a-InZnO (In:Zn = 2:1), In atom (bonded to 6 O at 2.14 to 2.26 Å), undefected host, quenched structure no. 6 by DFT (r2SCAN) (remark: such values missed their lab check, which had only other elements; a learned potential made the glass; the sign means little, as η is near 1) → quadrupole coupling C_Q of ¹¹⁵In 173 MHz, field-gradient asymmetry η 0.91
a-InGaO (In:Ga = 2:1), In atom (bonded to 6 O; 3.01 Å from the defect) at interstitial H (charge +1; as a hydroxyl; nearest metals Ga at 2.3 Å, In at 2.4 Å, Ga at 2.6 Å, In at 3.0 Å and In at 3.4 Å) by LAK on r²SCAN geometries (remark: such values missed their lab check, which had only other elements; a learned potential made the glass) → quadrupole coupling C_Q of ¹¹⁵In -204 MHz
amorphous In2O3, In atom (bonded to 6 O; 2.84 Å from the defect) at two interstitial H from a split H2 (charge 0; as one H on metal and a hydroxyl; the metals nearest to either H are In at 1.7 Å, In at 2.7 Å, In at 2.8 Å, In at 2.9 Å and In at 3.2 Å) by LAK on r²SCAN geometries (remark: such values missed their lab check, which had only other elements; a learned potential made the glass; includes a lasting rearrangement of the glass) → quadrupole coupling C_Q of ¹¹⁵In -283 MHz
amorphous 3:1:1 indium-gallium-zinc oxide, In atom (bonded to 6 O; 3.50 Å from the defect) at an O vacancy (charge 0; the missing O was bonded to 1 In and 2 Ga; nearest metals In at 1.4 Å, Ga at 1.8 Å, Ga at 2.3 Å, In at 3.5 Å and In at 3.5 Å) by LAK on r²SCAN geometries (remark: such values missed their lab check, which had only other elements; a learned potential made the glass; it may ionize in a larger cell) → quadrupole coupling C_Q of ¹¹⁵In -240 MHz
a-InZnO (In:Zn = 5:1), In atom (bonded to 5 O at 2.14 to 2.29 Å), undefected host, quenched structure no. 4 by DFT (r2SCAN) (remark: such values missed their lab check, which had only other elements; a learned potential made the glass) → quadrupole coupling C_Q of ¹¹⁵In 137 MHz, field-gradient asymmetry η 0.20